First-principles data

In experiments on Mg3V2O8 (orthorhombic, Cmce), the density is 3.473 g/cm³ (calculated crystallographic density).
Task: estimate the r2SCAN+rVV10 result for magnesium orthovanadate [C2/m].
Answer: volumetric mass density 3.28 g/cm3, E_compound − E_competing phases 126 meV/atom and cohesive energy per atom 5.68 eV/atom

Task: estimate the Boltzmann equation in r2SCAN+rVV10 result for BiSc₃S₆ [P2₁/m].
Answer: coherence fraction κC/(κP + κC) at room temperature in vdW-corrected r2SCAN 20.6 %, lattice thermal conductivity anisotropy ratio κ_max/κ_min at room temperature (BTE, r2SCAN) 2.44, smallest eigenvalue of the κL tensor at room temperature (r2SCAN-BTE) 1.14 W m-1 K-1, r2SCAN+vdW average phonon linewidth-to-frequency ratio at room temperature 2.7 % and lattice thermal conductivity (κxx + κyy + κzz)/3 at room temperature (r2SCAN, BTE) 1.84 W m-1 K-1

Task: estimate the r²SCAN result for Y₃Zr₂N₄ [P3̄m1].
Answer: formation energy from the elements -1.73 eV/atom

Q: What does r²SCAN give for HgMoO4 [P2/c] (temperature: 300)?
A: The κL,c(300 K) from DFT (r2SCAN) + phonon BTE is 2.84 W m-1 K-1.